Calculated properties

PBEsol predicts that AlBNAs (Pmm2) has a bulk modulus K of 140 GPa.
HSE12 gives NbOsBi intermetallic (F4̄3m, no. 216) a calculated E_gap of 1.3 eV.